At the PBE+U level, MnNbO4 (I41md) shows a mean atomic volume of 12 Å3/atom.
According to DFT-r2SCAN, KSi2BS6 (P1) has a ΔEf of -0.8 eV atom⁻¹.
According to r2SCAN+U, MgNiTc2O6 (R3) has a mean atomic volume of 11 Å3/atom.
At the DFT-r2SCAN level, Li3BiN2 (Cm) shows a D_calc of 4.54 g/cc and a cohesion energy of 2.98 eV atom⁻¹.